Computed values

We ran DFT (r2SCAN) on α-ThNi₂P₂ and found that its ΔH_f is -1.1 eV per atom. We ran r2SCAN+D4 on SbTe₂ (C2/m, monoclinic) and found that its compression modulus is 22 GPa. We ran hybrid DFT (HSE06) on ordered AcGa₀.₅Al₀.₅O₃ (Fm3̄m, cubic) and found that its calculated E_gap is 5.5 eV. When Ta₃S₂ (Aem2, orthorhombic) is calculated with DFT (r2SCAN), the mean specific surface energy of the Wulff polyhedron is 0.47 J/m², the proportion of the equilibrium particle surface occupied by the dominant facet type is 71 %, the flatness of the crystal's equilibrium form is 3.88, the elongation of the crystal's equilibrium form is 1.89, the degree of sphericity of the equilibrium crystal habit is 0.58 and the formation energy E_f of 5 nm NPs is -0.768 eV per atom. When scheelite-type YAsO₄ is calculated with DFT (r2SCAN), the ΔH_f is -2.6 eV per atom. When Ni(IO₃)₂ (P3, trigonal) is calculated with DFT (r2SCAN), the volume per atom is 14 Å^3/atom. When MnAu₂TeO₆ (C2, monoclinic) is calculated with r2SCAN+U, the G-modulus is 33 GPa and the E-modulus is 87 GPa. When Ca3B2N4 (Cmce) is calculated with DFT (r2SCAN), the ρ_calc is 2.53 g/cm3, the decomposition energy (negative if stable) is -68 meV atom⁻¹ and the cohesive energy is 5.56 eV per atom. When Ca3B2N4 (β, cubic, Im-3m) is measured, the density is 2.511 g/cm³ (calculated from X-ray cell). When Pd4In3Ge (R3) is calculated with DFT (PBEsol), the ΔH_f is -0.5 eV per atom. We ran r2SCAN+rVV10 on AcO (P3̄m1, trigonal) and found that its volume per atom is 23 Å^3/atom. We ran DFT (r2SCAN) on Sc₂Hf₄Re₉Al₃ (R3̄m, rhombohedral) and found that its compression modulus is 220 GPa. When Fe12Co9Ge2C6 (Fm-3m) is calculated with DFT (PBEsol), the ΔH_f is -0.1 eV per atom. When Y₃ReC₆ (P6₃/m, hexagonal) is calculated with DFT (r2SCAN), the net spin moment is 0.0 Bohr magnetons per atom. When Ba₄PdSe₃ (P6̄m2, hexagonal) is calculated with r2SCAN+rVV10, the net spin moment is 0.0 Bohr magnetons per atom. We ran DFT (r2SCAN) on fcc Pt (no spin) and found that its ΔH_f is 0.0 eV per atom. When BiHgO₂Cl (P2₁/m, monoclinic) is calculated with r2SCAN+rVV10, the volume per atom is 19 Å^3/atom.